First-principles data

r2SCAN+rVV10 predicts that the reaction NH3(g) → NH2* + H* (dissociative adsorption; NH2 goes to the Ga atom and H to the N atom) at two bonded surface atoms (bare Ga and bare N) on clean GaN(10-10) with one Sc atom substituted at the nearest same-type surface site not bonded to the reaction site (surface supercell of 1.32 nm²) has a N-Ga distance at the transition state (a bond that the reaction forms) of 2.01 Å, a H-N distance at the transition state (a bond that the reaction forms) of 1.42 Å, a N-H distance at the transition state (a bond that the reaction breaks) of 1.25 Å and a lower bound on the transition state's imaginary frequency of 1319 cm-1.
r2SCAN+rVV10 gives the reaction N2H4(g) → N2H3* + H* (dissociative adsorption; N2H3 goes to the Ga rest atom and H to the Ga adatom) at an adatom and the nearest rest atom (bare Ga and bare Ga) on clean GaN(0001)-(2×2) with Ga adatoms (surface supercell of 1.05 nm²) a N-Ga distance at the transition state (a bond that the reaction forms) of 1.93 Å, a H-Ga distance at the transition state (a bond that the reaction forms) of 1.94 Å, a N-H distance at the transition state (a bond that the reaction breaks) of 1.64 Å and a lower bound on the transition state's imaginary frequency of 1032 cm-1.